{"compound": "Ge-O hydrolysis step in acidic wet etching of GeO₂ (modeled by the GeCl(OH)₂-OGeH₃ cluster) with aqueous H₃O⁺", "system": "3 extra explicit H2O, [etchant] = 1 M, associative pathway", "method": "LC-ωPBE-D3(BJ)/SMD//B3LYP-D4", "remark": "this method missed its lab check; the change with temperature is unreliable", "log₁₀(k_TST/s⁻¹) per bond (80 °C, [etchant] = 1 M)": 2.5, "log₁₀(k_TST/s⁻¹) per bond (160 °C, [etchant] = 1 M)": 2.5}